Calculated properties

Q: What does MS2 give for AgAuAl$_{2}$ in P4mm, #99 (remark: doubtful: it includes the strain energy of another functional's geometry)?
A: The alloy formation enthalpy from the P4/nmm parent compounds AuAl and AgAl is 4.479 meV/atom.